Task: estimate the GGA-PBE result for CaCdO₂ in P4/mmm, tetragonal.
Answer: density of states at the Fermi energy 0.101 states/eV per atom

Task: estimate the LDA+U result for GdCu₅ in P6/mmm, hexagonal (-1% biaxial strain parallel to (0001)).
Answer: density of states at the Fermi energy 0.559 states/eV per atom and spin polarization ratio near the Fermi energy 18.57 %

Q: What does GGA-PBEsol give for cubic Laves phase TiCo₂ ([001] axis strained uniaxially by +3%)?
A: The density of states at the Fermi energy is 1.485 states/eV per atom, the E_strain is 7.666 meV/atom and the uniaxial normal stress (compression negative) is 7.347 GPa.

Task: estimate the r²SCAN result for body-centered cubic Nb.
Answer: density of states at the Fermi energy 1.437 states/eV per atom and average band velocity magnitude at EF 6.064 10⁵ m/s

Q: What does DFT-LDA give for Ga₃SbN₄ in P3m1, trigonal?
A: The density of states at the Fermi energy is 0.343 states/eV per atom.

Task: estimate the optB88-vdW result for CuBiH₄ in Cmmm, orthorhombic.
Answer: density of states at the Fermi energy 0.193 states/eV per atom

Task: estimate the GGA-PBE result for PtRu₂GaAl₂ in Cmmm, orthorhombic (at a pressure of 10 GPa).
Answer: density of states at the Fermi energy 0.210 states/eV per atom

Task: estimate the GGA-PBEsol result for GaAlC in F4̄3m, cubic.
Answer: density of states at the Fermi energy 0.302 states/eV per atom and average band velocity magnitude at EF 10.12 10⁵ m/s

Q: What does AM05 give for Co₂ZrSn₂ in I4/mmm, tetragonal?
A: The density of states at the Fermi energy is 0.748 states/eV per atom.

Q: What does GGA-PBEsol give for NiZnSn₂ in P3̄m1, trigonal?
A: The density of states at the Fermi energy is 0.376 states/eV per atom, the average band velocity magnitude at EF is 9.049 10⁵ m/s, the G_Hill is 39.94 GPa, the VRH Young's modulus is 104.1 GPa, the c11 is 137.5 GPa and the c12 is 70.82 GPa.

Task: estimate the GGA-PBE result for Mn₄Sb₃As in P6̄m2, hexagonal.
Answer: density of states at the Fermi energy 0.632 states/eV per atom, spin polarization ratio near the Fermi energy -5.14 % and largest atomic spin magnetic moment 3.143 μ_B

Q: What does WC give for Ga₂NP in P3m1, trigonal (+1.5% biaxial strain parallel to (0001))?
A: The density of states at the Fermi energy is 0.091 states/eV per atom.

Task: estimate the RPBE result for Ni2GeSi in Pmc21.
Answer: density of states at the Fermi energy 0.283 states/eV per atom

Q: What does DFT-LDA give for Fe₃NiN in Pm3̄m, cubic ([110] axis strained uniaxially by +0.75%)?
A: The density of states at the Fermi energy is 1.398 states/eV per atom, the spin polarization ratio near the Fermi energy is -42.99 % and the largest atomic spin magnetic moment is 1.797 μ_B.

Q: What does DFT-LDA give for La₂FeAlO₆ in P4/mmm, tetragonal?
A: The density of states at the Fermi energy is 0.262 states/eV per atom and the spin polarization ratio near the Fermi energy is -56.87 %.

Q: What does GGA-PBE give for W₃Ru₃AlSi₂ in P6̄2m, hexagonal (at a pressure of 2 GPa)?
A: The density of states at the Fermi energy is 0.721 states/eV per atom.

Task: estimate the GGA-PBE result for TiSSe in P3m1, trigonal.
Answer: density of states at the Fermi energy 0.245 states/eV per atom and average band velocity magnitude at EF 3.521 10⁵ m/s

Task: estimate the WC result for NbGeC₂ in P6₃mc, hexagonal (at a pressure of 6 GPa) (remark: doubtful).
Answer: density of states at the Fermi energy 0.408 states/eV per atom

Task: estimate the AM05+SOC result for NbW in Cmmm.
Answer: density of states at the Fermi energy 0.588 states/eV per atom and average band velocity magnitude at EF 7.758 10⁵ m/s

Task: estimate the PBEsol+SOC result for Hg₂SbI in P6̄m2, hexagonal (at a pressure of 0.5 GPa).
Answer: density of states at the Fermi energy 0.503 states/eV per atom and average band velocity magnitude at EF 6.236 10⁵ m/s

Q: What does GGA-PBE give for a sheet of CuNi2I6 (remark: doubtful)?
A: The density of states at the Fermi energy is 0.610 states/eV per atom and the spin polarization ratio near the Fermi energy is 38.05 %.

Task: estimate the r²SCAN result for NiAg in R-3m (+3% biaxial strain in the (11-20) plane).
Answer: density of states at the Fermi energy 1.006 states/eV per atom and average band velocity magnitude at EF 3.381 10⁵ m/s

Q: What does r²SCAN give for NbMoSe₂S₂ in P6̄m2, hexagonal?
A: The density of states at the Fermi energy is 0.463 states/eV per atom.

Q: What does GGA-PBEsol give for alpha-Sn in Fd-3m (at 4 GPa)?
A: The density of states at the Fermi energy is 0.027 states/eV per atom.